With PBE, we obtain for RuIr (space group P-3m1) an electronic DOS in a window of about ±0.2 eV centered on the Fermi energy of 0.852 states/eV per atom.

With rev-vdW-DF2, we obtain for face-centered cubic titanium(110) (thickness t = 8.6 Å) an electronic DOS in a window of about ±0.2 eV centered on the Fermi energy of 1.506 states/eV per atom.

Calculations on a thin (100)-oriented layer of Ag₃Ni₂ (thickness ≈ 8 Å, Mg substituted for the outermost Ag) with PBE yield an electronic DOS in a window of about ±0.2 eV centered on the Fermi energy of 0.688 states/eV per atom.

With PBE, we obtain for FeHSe₂(010) (space group Pnnm) (thickness t = 8.9 Å) an electronic DOS in a window of about ±0.2 eV centered on the Fermi energy of 0.755 states/eV per atom, a spin polarisation in the vicinity of the Fermi level of -44.14 % and a largest local magnetic moment (spin contribution) of 2.315 μ_B.

Calculations on Co₂NiSi₆(100) (space group I4/mmm) (thickness t = 7.6 Å) with r2SCAN+rVV10 yield an electronic DOS in a window of about ±0.2 eV centered on the Fermi energy of 0.495 states/eV per atom.

With PBE, we obtain for a thin (10-11)-oriented layer of AlB₂ (aluminum diboride) (thickness ≈ 12 Å, Mg substituted for the outermost Al) an electronic DOS in a window of about ±0.2 eV centered on the Fermi energy of 0.306 states/eV per atom.

Calculations on AsGaInSb (space group R3m) with LDA yield an electronic DOS in a window of about ±0.2 eV centered on the Fermi energy of 0.109 states/eV per atom.

With r2SCAN, we obtain for MnP-type nickel monosilicide(001) (thickness t = 11.2 Å) an electronic DOS in a window of about ±0.2 eV centered on the Fermi energy of 0.378 states/eV per atom.

Calculations on Cu₆Zn(11-20) (space group R-3m) (thickness t = 5.1 Å) with PBEsol yield an electronic DOS in a window of about ±0.2 eV centered on the Fermi energy of 0.359 states/eV per atom.

With revPBE, we obtain for C54 titanium digermanide(100) (space group Fddd) (thickness t = 6.2 Å) an electronic DOS in a window of about ±0.2 eV centered on the Fermi energy of 0.847 states/eV per atom.

Calculations on B2 RuZr(110) (thickness t = 4.6 Å) with r2SCAN yield an electronic DOS in a window of about ±0.2 eV centered on the Fermi energy of 0.625 states/eV per atom.

Calculations on Pd (space group Fm-3m) with AM05 yield an electronic DOS in a window of about ±0.2 eV centered on the Fermi energy of 2.262 states/eV per atom and a Fermi-surface average of v_F of 2.809 10⁵ m/s.

Calculations on 2H-silver(0001) (thickness t = 9.6 Å) with LDA yield an electronic DOS in a window of about ±0.2 eV centered on the Fermi energy of 0.308 states/eV per atom.

With PBE, we obtain for HfPtSi2 (space group Pmn21) an electronic DOS in a window of about ±0.2 eV centered on the Fermi energy of 0.304 states/eV per atom.

With PBEsol, we obtain for the (100) surface of Li2Ag5 (space group C2/m) (9.7 Å film) an electronic DOS in a window of about ±0.2 eV centered on the Fermi energy of 0.296 states/eV per atom.

Calculations on CuNiS₂Se₂(110) (space group P2/m) (thickness t = 5.8 Å) with PBEsol yield an electronic DOS in a window of about ±0.2 eV centered on the Fermi energy of 0.604 states/eV per atom.